the Bi2ZnSc6(10-10) surface (P-62m) (6.7-Å-thick slab) was studied in HSE06, where its calculated E_g equals 0.00 eV.
The (101) surface of ScPt5Zn4 (P4/mmm) (11.4 Å film) was studied in HSE06, where its calculated E_g equals 0.00 eV.
Within HSE06, BeHg3Te4 (I-42m) is found to have a calculated E_g of 0.86 eV.
the IrMgP(010) surface (P21/c) (10.3-Å-thick slab) was studied in PBEsol, where its calculated E_g equals 0.00 eV.